Computed values

LC-ωPBE-D3(BJ)/SMD//B3LYP-D4 with no outer waters gives the aqueous conversion of [CuI2(H2O)]⁻ (distorted trigonal planar, singlet) to [CuI2(H2O)2]⁻ (tetrahedral, singlet) (balanced by liquid water) (remark: not checked against measurements) a ΔG°(25 °C) of 15.8 kJ/mol.

transition-state theory on r2SCAN+rVV10 with PBEsol's prefactor predicts that a single W adatom at a B step (with a triangular microfacet) of Ru(0001) (remark: this method missed its lab check on barriers; the adatom is metastable, as it's lower once it enters or rearranges the surface; the program warned about an electronic state; the slab's magnetism may be an artefact) has a terrace site-to-site jump frequency per path at 25 °C of 46 s⁻¹, a terrace site-to-site jump frequency per path at 100 °C of 6600 s⁻¹, a terrace site-to-site jump frequency per path at 250 °C of 1.9e+06 s⁻¹ and a terrace site-to-site jump frequency per path at 400 °C of 4.3e+07 s⁻¹.

RPBE on r2SCAN+rVV10 geometries predicts that one calcium atom on an unsupported 1T-phase HfSe$_2$ monolayer with one selenium vacancy on the upper side (remark: the same calculation in r2SCAN+rVV10 missed its lab check; may not be converged) has a transition-state energy relative to the isolated atom, for passage through the sheet of 0.51 eV and an energy at the through-sheet saddle point with respect to an adatom on the defect-free sheet of 3.27 eV.

HSE06 ΔSCF on r2SCAN+rVV10 geometries predicts that a surface Hf atom (bonded to 6 O, and to O of the adsorbate; 1.2 Å below the adsorbate-free surface's top heavy atom) beside intact adsorbed RuO4 on clean monoclinic HfO$_2$(001) slab (coverage 0.95 per nm²) (remark: its lab check passed, but had no case like this; the surface is metastable, as it has a lower form; a bond of the surface opens; less sure for a transition metal in a compound) has a ΔBE(Hf 4f7/2) vs. the substrate peak of -0.12 eV.

r2SCAN molecular dynamics gives one impact of a neutral 12 eV H atom on bare Si(100) p(2x2) slab with tilted dimers (incident along the normal, on a line that passes 1.79 Å from Si at the top and 0.84 Å from Si 1.4 Å below the top, slab at 0 K, depths below the host's highest atom, negative above it) (remark: the slab is thin for this impact; one trajectory, not a mean) a depth of the impinging particle after 7.4 fs of simulation time of 0.97 Å, a depth of the impinging particle after 8 fs of simulation time of 1.20 Å, a depth of the impinging particle after 17.2 fs of simulation time of 4.48 Å, a depth of the impinging particle after 26.5 fs of simulation time of 8.16 Å, a depth of the impinging particle after 34.7 fs of simulation time of 11.33 Å and a depth of the impinging particle after 44.3 fs of simulation time of 14.98 Å.

rev-vdW-DF2//r2SCAN+rVV10 gives the reaction OH* + H2S → SH* + H2O (surface group's replacement) on hydroxylated wurtzite ZnO(0001), with 5.6 bridging OH per nm² (1.08 nm² cell) (remark: not checked against measurements; other bonds change too; the polar slab has an unscreened field; the product isn't quite the equation's) a reaction energy from separated reactants to separated products of -0.85 eV and a desorption energy of the gaseous product of 0.86 eV.

detailed balance with unit sticking on rev-vdW-DF2 predicts that CO on the Al/Ru-terminated (110) surface of RuAl (remark: this method missed its lab check on binding energies) has a log10(k$_{des}$/s⁻¹) at 200 °C of -7.7, a log10(k$_{des}$/s⁻¹) at 300 °C of -3.7 and a log10(k$_{des}$/s⁻¹) at 400 °C of -0.9.

r2SCAN on HSE06 geometries predicts that a K substitutional on Ga in β-gallium sesquioxide (space group C2/m, #12) (charge +1, spin 3/2, on the Ga site with 4 O at a mean 1.84 Å, about C1 symmetry, nucleus: Ga with 6 O at 1.93 to 2.09 Å, 1.98 Å from the atom with the most spin) (remark: a lower, rearranged state exists; the isotropic part lacks core polarization; in a test radical the isotropic part was over 25% off the all-electron value) has an isotropic hf interaction constant a of ⁶⁹Ga of -30.1 MHz and a ⁶⁹Ga anisotropic hyperfine parameter b (A∥ = a + 2b) of 0.13 MHz.